DFT results

rev-vdW-DF2 predicts that SiMe2(NMe2)2 adsorbed on bare Rh(111) (intact molecule, surface coverage 1.01 nm^-2) has a d_min(N_ads-Rh_surf) of 2.26 angstrom.